Computed values

Formula  Case  Method  Shortest adsorbate–surface N–Cu distance (N of the adsorbate, Cu of the surface) [angstrom]  Bader charge of the adsorbate [e]
bare copper(111)  imidazole adsorbed, cell footprint 0.88 nm²  r²SCAN+rVV10  2.02  0.07